First-principles data

Calculations on F added to a threefold-coordinated Si atom (bonded to three C) near the interface of SiO2 with the polar surfaces of 4H-SiC (model 2) (at a depth of 0.8 Å in 4H-SiC, measured from interface 1 between its Si face (0001) and SiO2) with DFT (r2SCAN) (remark: one site in one model; the site was built around H, so may be tight; a lower structure may be missing; not checked against measurements) yield a binding energy (positive if bound) relative to interstitial F 7.2 Å into the 4H-SiC (Fermi level at the VBM of 4H-SiC) of 5.18 eV, a binding energy (positive if bound) relative to interstitial F 7.2 Å into the 4H-SiC (Fermi level at mid-gap of 4H-SiC) of 6.21 eV and a binding energy (positive if bound) relative to interstitial F 7.2 Å into the 4H-SiC (Fermi level at the CBM of 4H-SiC) of 4.83 eV.